Computed values

r2SCAN gives Hf₆CuSn₂ [P6̄2m, No. 189] an average interband ε₂ between 800 and 2500 nm of 25.